[r²SCAN] Pd8AgGa2 [C2/m]: elastic stiffness constant C11 = 214 GPa, elastic stiffness constant C12 = 142 GPa, elastic stiffness constant C13 = 108 GPa, elastic stiffness constant C22 = 206 GPa, elastic stiffness constant C23 = 142 GPa, elastic stiffness constant C33 = 236 GPa